{"formula": "rearranged OH-terminated amorphous Al2O3 with 0.9 OH/nm² replaced by Br", "case": "reaction OH(surface) + HBr(g) → Br(surface) + H2O(g), 1.11 nm² supercell", "xc": "HSE06//r2SCAN+rVV10", "remark": "not checked against measurements; one patch of a glass that a learned potential made", "mean reaction energy (from zero up to this coverage) [eV]": -0.37}
{"formula": "near-interface interstitial H atom in the pseudomorphic Al0.25Ga0.75N-on-GaN(0001) stack", "case": "5.0 Å into the Al0.25Ga0.75N from interface 1, the Ga face, (0001), of GaN against Al0.25Ga0.75N, bonded to 1 N at charge +1, bonded to 1 Al + 2 Ga at charge -1", "xc": "HSE06", "remark": "one site in one model; one charge is only metastable; this method missed its lab check; includes rebonding", "vertical level above valence band of GaN (charge 0 to +1) [eV]": 0.08, "relaxation energy after the vertical transition (charge 0 to +1) [eV]": 3.50, "mass-weighted displacement ΔQ between the charge states (+1/0) [amu^½ Å]": 5.9}
{"formula": "hafnium silicate", "sg": "I4_1/amd", "case": "B_Si defect, Q = 0, S = 1/2, point group ~Cs", "xc": "PBEsol on HSE06 geometries", "net spin on all the B atoms [electrons]": -0.01, "net spin on all the Hf atoms [electrons]": -0.02, "net spin on all the O atoms [electrons]": 1.04, "net spin on all the Si atoms [electrons]": 0.00}
{"formula": "dissociation step *Pt(CH3)3 → *Pt(CH3)2 + *CH3 on the (111) facet of Pt", "xc": "harmonic transition-state theory on r2SCAN+rVV10//rev-vdW-DF2", "remark": "the same calculation in rev-vdW-DF2 missed its lab check on barriers", "log10 of the forward rate constant in s⁻¹ (200 °C)": 6.6, "log10 of the forward rate constant in s⁻¹ (300 °C)": 7.6, "log10 of the forward rate constant in s⁻¹ (400 °C)": 8.3, "log10 of the backward rate constant in s⁻¹ (300 °C, per site at unit coverages)": 3.7}